Simulation summary

With DFT-r2SCAN, we obtain for monoclinic TiTaSi4 [P2/c] (2/2 SL) a mean distance from Ti to its 10 nearest neighbours of 2.677 Å and a mean distance from Ta to its 10 nearest neighbours of 2.699 Å.